Calculated properties

amorphous InGaZnO4 (cooled at 3 K/ps), H atom (neighbours Zn at 1.64 Å (which has 3 O), In at 2.17 Å (5 O); nearest O at 2.58 and 2.75 Å) at an O vacancy holding one H (charge 0; as H on metal; the missing O was bonded to 2 In, 1 Ga and 1 Zn; nearest metals Zn at 1.9 Å, Ga at 1.9 Å, In at 2.0 Å, In at 2.4 Å and Zn at 3.2 Å) by DFT-r2SCAN (remark: a learned potential made the glass; it may ionize in a larger cell; this form is never the stable one in HSE06) => l = 0 component of the spin population in the atom's PAW augmentation sphere 0.049 electrons
In-Ga-O in the amorphous phase (In:Ga at. ratio 1:1), O atom (neighbours Ga at 1.95 Å (which has 5 O), Ga at 1.96 Å (5 O), In at 2.11 Å (5 O); H at 2.26 Å; 2.26 Å from the defect) at interstitial H (charge 0; as H on metal; nearest metals In at 1.9 Å, Ga at 2.3 Å, In at 2.5 Å, Ga at 2.9 Å and In at 3.1 Å) by DFT-r2SCAN (remark: a learned potential made the glass; the structure isn't a minimum in HSE06; this form is never the stable one in HSE06) => l = 0 component of the spin population in the atom's PAW augmentation sphere 0.007 electrons, p component of the local spin magnetization in the PAW sphere 0.178 electrons
amorphous phase of In-Ga-Zn-O with 1:2:1 cation stoichiometry, Ga atom (neighbours O at 1.87, 1.90, 1.91, 2.01 and 2.02 Å; nearest metal Ga at 2.87 Å; 5.08 Å from the defect) at an O vacancy (charge +1; the missing O was bonded to 1 In, 2 Ga and 1 Zn; nearest metals Ga at 1.8 Å, Zn at 2.3 Å, Ga at 2.4 Å, In at 2.5 Å and Ga at 3.6 Å) by HSE06 on r²SCAN geometries (remark: a learned potential made the glass; this form is never the stable one in HSE06) => l = 0 component of the spin population in the atom's PAW augmentation sphere 0.003 electrons, p component of the local spin magnetization in the PAW sphere 0.002 electrons, d-orbital spin population in the atom's PAW sphere 0.001 electrons
amorphous Ga-Zn oxide (Ga:Zn = 2:1), O atom (neighbours Ga at 1.83 Å (which has 4 O), Ga at 1.83 Å (3 O), Zn at 2.06 Å (5 O); 3.17 Å from the defect) at an O vacancy (charge +1; the missing O was bonded to 3 Ga; nearest metals Ga at 1.9 Å, Ga at 2.1 Å, Ga at 2.4 Å, Ga at 2.8 Å and Zn at 3.1 Å) by HSE06 on r²SCAN geometries (remark: a learned potential made the glass; this form is never the stable one in HSE06) => l = 0 component of the spin population in the atom's PAW augmentation sphere 0.005 electrons, p component of the local spin magnetization in the PAW sphere 0.046 electrons
amorphous In-Ga-Zn oxide (In:Ga:Zn = 2:1:1), H atom (neighbours Zn at 1.67 Å (which has 3 O), In at 1.83 Å (4 O); nearest O at 2.32 and 2.72 Å) at an O vacancy holding one H (charge 0; as H on metal; the missing O was bonded to 3 In and 1 Zn; nearest metals Ga at 1.7 Å, In at 1.8 Å, In at 2.3 Å, Zn at 2.9 Å and In at 3.6 Å) by LAK on r²SCAN geometries (remark: a learned potential made the glass; this form is never the stable one in HSE06) => l = 0 component of the spin population in the atom's PAW augmentation sphere 0.002 electrons
In-Zn-O in the amorphous phase (In:Zn at. ratio 1:3), O atom (neighbours Zn at 1.96 Å (which has 4 O), Zn at 1.97 Å (4 O), Zn at 2.02 Å (5 O), Zn at 2.07 Å (5 O); 2.79 Å from the defect) at interstitial H (charge 0; as H on metal; nearest metals Zn at 1.7 Å, Zn at 1.8 Å, Zn at 2.5 Å, Zn at 2.8 Å and Zn at 2.8 Å) by DFT-r2SCAN (remark: a learned potential made the glass; the structure isn't a minimum in HSE06; this form is never the stable one in HSE06) => l = 0 component of the spin population in the atom's PAW augmentation sphere 0.002 electrons, p component of the local spin magnetization in the PAW sphere 0.065 electrons
In-Zn-O in the amorphous phase (In:Zn at. ratio 1:5), O atom (neighbours Zn at 2.00 Å (which has 4 O), Zn at 2.01 Å (4 O), In at 2.14 Å (5 O), In at 2.21 Å (4 O); 2.61 Å from the defect) at an O vacancy (charge +1; the missing O was bonded to 2 In and 2 Zn; nearest metals In at 2.0 Å, Zn at 2.1 Å, In at 2.5 Å, Zn at 2.6 Å and Zn at 3.4 Å) by HSE06 on r²SCAN geometries (remark: a learned potential made the glass; it may ionize in a larger cell; this form is never the stable one in HSE06) => l = 0 component of the spin population in the atom's PAW augmentation sphere 0.008 electrons, p component of the local spin magnetization in the PAW sphere 0.055 electrons
In-Zn-O in the amorphous phase (In:Zn at. ratio 2:1), In atom (neighbours O at 2.12, 2.14, 2.15, 2.32, 2.40 and 2.45 Å; nearest metal Zn at 2.94 Å; 4.39 Å from the defect) at an O vacancy (charge +1; the missing O was bonded to 3 In; nearest metals In at 2.0 Å, In at 2.1 Å, In at 2.9 Å, In at 3.2 Å and In at 3.7 Å) by LAK on r²SCAN geometries (remark: a learned potential made the glass; it may ionize in a larger cell; this form is never the stable one in HSE06) => l = 0 component of the spin population in the atom's PAW augmentation sphere 0.004 electrons, p component of the local spin magnetization in the PAW sphere 0.001 electrons, d-orbital spin population in the atom's PAW sphere 0.000 electrons
amorphous phase of In-Ga-Zn-O with 1:3:6 cation stoichiometry, Zn atom (neighbours O at 1.89, 1.95 and 2.00 Å; H at 1.67 Å; nearest metal Zn at 3.01 Å; 1.67 Å from the defect) at an O vacancy holding one H (charge 0; as H on metal; the missing O was bonded to 1 In, 2 Ga and 1 Zn; nearest metals Ga at 1.7 Å, Ga at 1.9 Å, Zn at 1.9 Å, In at 2.6 Å and Ga at 3.2 Å) by HSE06 on r²SCAN geometries (remark: a learned potential made the glass; this form is never the stable one in HSE06) => l = 0 component of the spin population in the atom's PAW augmentation sphere 0.008 electrons, p component of the local spin magnetization in the PAW sphere 0.013 electrons, d-orbital spin population in the atom's PAW sphere 0.012 electrons
In-Zn-O in the amorphous phase (In:Zn at. ratio 1:2), Zn atom (neighbours O at 1.85, 1.97 and 1.99 Å; nearest metal Zn at 2.85 Å; 2.02 Å from the defect) at an O vacancy (charge +1; the missing O was bonded to 2 In and 2 Zn; nearest metals In at 1.8 Å, Zn at 2.0 Å, In at 2.6 Å, Zn at 3.0 Å and Zn at 3.0 Å) by LAK on r²SCAN geometries (remark: a learned potential made the glass; this form is never the stable one in HSE06) => l = 0 component of the spin population in the atom's PAW augmentation sphere 0.020 electrons, p component of the local spin magnetization in the PAW sphere 0.032 electrons, d-orbital spin population in the atom's PAW sphere 0.012 electrons
Ga<sub>2</sub>O<sub>3</sub> with an amorphous structure, Ga atom (neighbours O at 1.85, 1.87 and 1.87 Å; nearest metal Ga at 2.66 Å; 1.19 Å from the defect) with the most spin in its sphere at an O vacancy holding one H (charge 0; as H on metal; the missing O was bonded to 3 Ga; nearest metals Ga at 1.2 Å, Ga at 1.8 Å, Ga at 2.5 Å, Ga at 3.1 Å and Ga at 3.2 Å) by LAK on r²SCAN geometries (remark: a learned potential made the glass; this form is never the stable one in HSE06) => l = 0 component of the spin population in the atom's PAW augmentation sphere 0.123 electrons, p component of the local spin magnetization in the PAW sphere 0.128 electrons, d-orbital spin population in the atom's PAW sphere 0.008 electrons
amorphous In-Ga-Zn oxide (In:Ga:Zn = 3:2:1), In atom (neighbours O at 2.09, 2.18, 2.19, 2.25, 2.30 and 2.37 Å; nearest metal Ga at 3.03 Å; 3.36 Å from the defect) at an O vacancy (charge +1; the missing O was bonded to 1 In, 1 Ga and 1 Zn; nearest metals In at 2.2 Å, Ga at 2.5 Å, Zn at 2.6 Å, Zn at 2.7 Å and In at 3.4 Å) by DFT-r2SCAN (remark: a learned potential made the glass; it may ionize in a larger cell; this form is never the stable one in HSE06) => l = 0 component of the spin population in the atom's PAW augmentation sphere 0.008 electrons, p component of the local spin magnetization in the PAW sphere 0.001 electrons, d-orbital spin population in the atom's PAW sphere 0.000 electrons
amorphous phase of In-Ga-Zn-O with 1:3:2 cation stoichiometry, O atom (neighbours Ga at 1.83 Å (which has 3 O), Zn at 1.95 Å (4 O), In at 2.16 Å (5 O); 3.12 Å from the defect) at an O vacancy (charge +1; the missing O was bonded to 2 Ga and 1 Zn; nearest metals Ga at 1.9 Å, Zn at 2.0 Å, Ga at 2.2 Å, Ga at 3.7 Å and Zn at 3.9 Å) by LAK on r²SCAN geometries (remark: a learned potential made the glass; this form is never the stable one in HSE06) => l = 0 component of the spin population in the atom's PAW augmentation sphere 0.004 electrons, p component of the local spin magnetization in the PAW sphere 0.062 electrons
amorphous phase of In-Ga-Zn-O with 1:1:2 cation stoichiometry, O atom (neighbours Ga at 1.87 Å (which has 3 O), Zn at 2.01 Å (4 O), Zn at 2.01 Å (4 O), In at 2.14 Å (6 O); 2.82 Å from the defect) at an O vacancy (charge +1; the missing O was bonded to 2 Ga and 1 Zn; nearest metals Ga at 1.5 Å, Ga at 1.8 Å, Zn at 2.0 Å, In at 3.2 Å and Zn at 3.2 Å) by DFT-r2SCAN (remark: a learned potential made the glass; the structure isn't a minimum in HSE06; this form is never the stable one in HSE06) => l = 0 component of the spin population in the atom's PAW augmentation sphere 0.004 electrons, p component of the local spin magnetization in the PAW sphere 0.064 electrons
amorphous In-Ga-Zn oxide (In:Ga:Zn = 2:3:1), O atom (neighbours Ga at 2.01 Å (which has 5 O), Ga at 2.02 Å (5 O), In at 2.10 Å (4 O), In at 2.25 Å (5 O); 3.41 Å from the defect) at an O vacancy (charge +1; the missing O was bonded to 1 In, 1 Ga and 1 Zn; nearest metals Ga at 1.7 Å, Zn at 2.0 Å, In at 2.1 Å, In at 3.2 Å and Zn at 3.5 Å) by LAK on r²SCAN geometries (remark: a learned potential made the glass; this form is never the stable one in HSE06) => l = 0 component of the spin population in the atom's PAW augmentation sphere 0.005 electrons, p component of the local spin magnetization in the PAW sphere 0.051 electrons
amorphous Ga-Zn oxide (Ga:Zn = 1:5), O atom (neighbours Zn at 1.93 Å (which has 3 O), Zn at 2.03 Å (4 O), Zn at 2.07 Å (3 O), Zn at 2.14 Å (4 O); 3.1 Å from the defect) at an O vacancy holding one H (charge 0; as H on metal; the missing O was bonded to 4 Zn; nearest metals Zn at 1.7 Å, Zn at 2.1 Å, Zn at 2.2 Å, Zn at 2.7 Å and Ga at 3.2 Å) by LAK on r²SCAN geometries (remark: a learned potential made the glass; it may ionize in a larger cell; this form is never the stable one in HSE06) => l = 0 component of the spin population in the atom's PAW augmentation sphere 0.013 electrons, p component of the local spin magnetization in the PAW sphere 0.038 electrons